At the HSE06+D3(BJ) level, Au2BrI (P-421m) (under 2 GPa pressure) shows a wavenumber of the lowest-lying optical phonon at the Brillouin zone centre (negative if imaginary) of 25.85 cm⁻¹.
At the PBEsol level, BaCdAsH (P4/nmm) (in the BaMgAsH lattice) shows a mean nearest-neighbour distance of 2.700 Å and an average nearest-neighbor distance at the 4-coordinate Cd site of 2.773 Å.
At the r2SCAN level, Y4Te3Se4 (C2/m) (remark: doubtful) shows a mh* (harmonic average over directions) of 0.611 m_e.
According to r2SCAN, KHCl2 (R-3m) has an E_form of -1.41 eV per atom.
According to AM05, TaIr (P4/mmm) has a C13 of 224.5 GPa, a C33 of 508.1 GPa, a C44 of 155.2 GPa, a νH of 0.321, a longitudinal sound speed in the polycrystalline material of 4.851 km s⁻¹ and a transverse acoustic velocity vT in polycrystalline form of 2.493 km s⁻¹.
At the PBEsol level, CsYSSe (R3m) (remark: without LO-TO splitting) shows a top zone-centre optical mode of 249 cm⁻¹.
At the PBEsol level, HfCu3 (Pm-3m) shows a DOS within ~0.2 eV of EF of 1.030 states/eV per atom and a ⟨vF⟩ of 3.381 10⁵ m/s.
At the r2SCAN level, PbGe9 (Cm) shows a wavenumber of the lowest-lying optical phonon at the Brillouin zone centre (negative if imaginary) of 39.90 cm⁻¹.